Q: What does DFT (PBEsol) give for InAlN2 in R-3m?
A: The G_H is 134.7 GPa, the Hill-averaged Young's modulus is 334.1 GPa, the C11 is 410.8 GPa, the C12 is 133.5 GPa and the C13 is 93.60 GPa.

Measurements on SnO2 (tetragonal, P42/mnm) find a formation enthalpy of -580.7 kJ/mol (298 K).
Q: What does MACE-MPA-0 (machine-learned potential) give for anatase-type SnO2?
A: The formation energy per atom is -1.8 eV atom⁻¹.

Q: What does r2SCAN meta-GGA give for SrPb in P4/mmm?
A: The average DOS within approximately ±0.4 eV of the Fermi level is 0.415 states/eV per atom.

Q: What does DFT (PBEsol) give for TiTa2Al in P4/mmm?
A: The V/N is 17 Å³/atom.

In the lab, CdS (P63mc) at ambient pressure shows a hole mass of 0.8 m_e (density-of-states).
Q: What does DFT-LDA give for wurtzite CdS in P63mc (at 4.5 GPa)?
A: The m_h* (harmonic average over directions) is 0.309 mₑ.

Q: What does DFT (PBEsol) give for MgAgSb in F-43m?
A: The lattice parameter along the a axis is 6.471 Å, the crystal density is 6.224 g/cm³, the mean NN distance is 2.802 Å, the shortest Mg–neighbor distance in the first coordination shell is 2.802 Å and the distance from magnesium to the furthest atom in its first coordination sphere is 2.802 Å.

Task: estimate the Stillinger-Weber (force field) result for Cd2SSe in P-4m2 (-1.6% (001) biaxial strain).
Answer: strain energy E_s 4.554 meV/atom and average in-plane stress (tensile positive) -1.770 GPa

Q: What does PBEsol on HSE06 bands+SOC give for tetragonal SiS2 in I-42d (-4.5% (001) biaxial strain)?
A: The electron mobility averaged over all directions at 300 K is 161.9 cm²/Vs, the electron mobility μ_n (avg. in strained plane, T = 300 K) is 161.6 cm²/Vs, the mobility of electrons along the normal to the strained plane at T = 300 K is 162.5 cm²/Vs, the μ_p at 300 K (isotropic average) is 21.26 cm²/Vs, the average hole drift mobility in the plane of strain at 300 K is 22.02 cm²/Vs and the 300 K hole mobility in the direction normal to the strained plane is 19.72 cm²/Vs.